PBEsol+D3(BJ) run on As1 Ba3 Bi1 S8 (space group P3m1, no. 156) (remark: doubtful: the cell and its end members may not have kept one structure) finished: ΔE_mix vs. P-3m1 Ba3As2S8 and P-3m1 Ba3Bi2S8 = 11.09 meV per atom